Calculated properties

Mn2Ni3Ga (P-3m1) by r2SCAN => volume per atom 12.1 A^3/atom
antiperovskite La3InN (Pm-3m) by r2SCAN+rVV10 => ε″ (interband, 0.5 eV) 1.1, ε″ (interband, 0.75 eV) 17, ε″ (interband, 1 eV) 19, ε″ (interband, 1.25 eV) 29, ε″ (interband, 1.5 eV) 37, ε″ (interband, 2 eV) 17
Al2AuPt9 (No. 123) by r2SCAN => CIE 1976 lightness 85, redness (a*) -3, b* (CIELAB color) 3, CIELAB chroma 4
BiRb4S8Sm3 (No. 166) by r2SCAN+rVV10 => dNN(Sm–S) 2.82 Å, dNN(Bi–S) 2.84 Å, dNN(Rb–S) 3.30 Å
Cs2Cu3F12Y (No. 12) by r2SCAN => saturation magnetic polarisation Js 0.080 T, spin polarization P at the Fermi energy -96 %
PtSe2 (Pbca) by r2SCAN+rVV10 => electron effective mass m* (in-plane) 0.47 m0, electron effective mass mn* (density of states) 1.4 m0, effective density of states in the conduction band at 300 K 4.1e+19 cm^-3, splitting between the lowest and second-lowest conduction bands 0.00 eV, effective mass of a hole (m*h) 0.69 m0, effective mass of holes within the layers 1.4 m0
Ba5Gd8O21Zn4 (No. 87) by r2SCAN => electron effective mass mn* (density of states) 3.5 m0, effective density of states in the conduction band at 300 K 1.7e+20 cm^-3, energy separation to the next conduction band of the same spin 0.19 eV, effective mass of a hole (m*h) 1.3 m0, valence band DOS mass 2.0 m0, Nv at 300 K 7e+19 cm^-3
CuHf4MnP2 (No. 6) by r2SCAN => site-resolved magnetic moment (Mn) 2.66 μB
GeLaMnO5 (No. 2) by r2SCAN+U => energy above the ground-state hull 0.0 meV per atom, crystallographic density Dx 5.64 g/cm^3
C34H28N4 (No. 12) by HSE06 => calculated smallest direct band-gap energy Eg,dir 1.60 eV, calculated Eg^SOC 1.60 eV
GaSr6Zn5 (No. 65) by r2SCAN => volume-specific absorption cross-section σ_abs/V of a small sphere in H₂O (400–700 nm) 36 μm²/μm³, volume-specific absorption cross-section σ_abs/V of a small sphere in H₂O (700–1350 nm) 7.1 μm²/μm³
Sr2LuWO6 (C2/m) by HSE06 => max. abs. magnetic moment per W atom (within atomic spheres) 0.41 μB
AgAu2BaZn (No. 119) by r2SCAN => 5p orbital population per Ba atom (occupied states) 6.0, occupied Ba 5p band center relative to the Fermi level -13.81 eV, 4d orbital population per Ag atom (occupied states) 9.9, occupied Ag 4d band center relative to the Fermi level -4.69 eV, 5d orbital population per Au atom (occupied states) 9.8, occupied Au 5d band center relative to the Fermi level -4.60 eV
HfN4Ti3 (No. 221) by r2SCAN => Drude plasma frequency 7.35 eV, Fermi-surface rms average of vF 7.18 ×10⁵ m/s, ρλ 6.65 ×10⁻¹⁶ Ω m²
MgRh6Zn5 (No. 71) by r2SCAN => volume-specific absorption cross-section σ_abs/V of a small sphere in H₂O (400–700 nm) 21 μm²/μm³, volume-specific absorption cross-section σ_abs/V of a small sphere in H₂O (700–1350 nm) 6.5 μm²/μm³
In4ScZr3 (No. 123) by r2SCAN => average volume of scandium atoms by Bader partitioning 13.9 Å^3, average volume of zirconium atoms by Bader partitioning 18.5 Å^3, average volume of indium atoms by Bader partitioning 26.7 Å^3
AgCO3Rb (No. 73) by r2SCAN with spin–orbit coupling => spin splitting of the valence band 0.00 meV, valence-band spin-splitting strength αv 0.00 eV Å, conduction-band spin splitting 0.00 meV, CB spin-splitting coefficient α 0.00 eV Å
Zr2In5 (P4/mbm) by r2SCAN => 4d orbital population per Zr atom (occupied states) 3.2, occupied Zr 4d band center relative to the Fermi level -1.59 eV, 5s orbital population per In atom (occupied states) 1.1, occupied In 5s band center relative to the Fermi level -5.59 eV, 5p orbital population per In atom (occupied states) 2.0, occupied In 5p band center relative to the Fermi level -2.78 eV
CuF5Ga (No. 71) by r2SCAN+U => 3d orbital population per Cu atom (occupied states) 9.1, normalized first moment of the occupied Cu 3d projected density of states about the VBM -2.49 eV, 4s orbital population per Ga atom (occupied states) 0.4, normalized first moment of the occupied Ga 4s projected density of states about the VBM -6.29 eV, 4p orbital population per Ga atom (occupied states) 0.5, normalized first moment of the occupied Ga 4p projected density of states about the VBM -3.88 eV
GeMg2Ni3 (No. 194) by r2SCAN => dNN(Ni–Ge) 2.39 Å, dNN(Mg–Ni) 2.75 Å
BaHfSe3 (P-1) by r2SCAN+rVV10 => single-crystal elastic constant C45 -0.5 GPa, single-crystal elastic constant C46 2.8 GPa, single-crystal elastic constant C56 1.6 GPa
HO2Sm (No. 11) by r2SCAN (remark: 4f levels left out) => calculated smallest direct band-gap energy Eg,dir 4.60 eV
HoYCr2O8 (F222) by HSE06 (remark: 4f levels left out) => calculated smallest direct band-gap energy Eg,dir 2.31 eV
CsAuSe (Cmcm) by r2SCAN+rVV10 => hole mass parallel to the c-axis 0.57 m0, mh* (∥ a) 0.88 m0, mh* along b 3.4 m0